Calculated properties

Task: estimate the DFT-r2SCAN result for GaIr3 (No. 139).
Answer: density of states at the Fermi energy 0.45 per eV per atom

Task: estimate the DFT-r2SCAN result for In5Cu3Ca2 (No. 36).
Answer: density of states at the Fermi energy 0.38 per eV per atom

Task: estimate the DFT-r2SCAN result for Y4AlGe4 (C2/m).
Answer: density of states at the Fermi energy 0.40 per eV per atom

Task: estimate the DFT-r2SCAN result for Pt4La3As4 (No. 71).
Answer: density of states at the Fermi energy 0.34 per eV per atom

Task: estimate the r2SCAN+rVV10 result for Ti3Se2 (No. 139).
Answer: density of states at the Fermi energy 0.39 per eV per atom

Task: estimate the DFT-r2SCAN result for InAu2Pd5 (No. 139).
Answer: density of states at the Fermi energy 0.51 per eV per atom

Task: estimate the DFT-r2SCAN result for Bi2MnHf6 (No. 189).
Answer: density of states at the Fermi energy 0.39 per eV per atom

Task: estimate the DFT-r2SCAN result for AlFeNb6 (No. 200).
Answer: density of states at the Fermi energy 0.76 per eV per atom

Task: estimate the DFT-r2SCAN result for Al2Zn2La (No. 139).
Answer: density of states at the Fermi energy 0.30 per eV per atom

Q: What does r2SCAN+rVV10 give for Pt3Rh2Se10 (P-3m1)?
A: The density of states at the Fermi energy is 0.30 per eV per atom.

Task: estimate the DFT-r2SCAN result for Ba2MgGa2 (C2/m).
Answer: density of states at the Fermi energy 0.67 per eV per atom

Task: estimate the r2SCAN+rVV10 result for Mn2CrTe6 (P-31m).
Answer: density of states at the Fermi energy 0.26 per eV per atom